Simulation summary

Calculations on BeZnSeTe [Pmm2] (+2.4% biaxial strain in the (100) plane) with revPBE+D3(BJ) yield a calculated E_g^dir of 1.273 eV.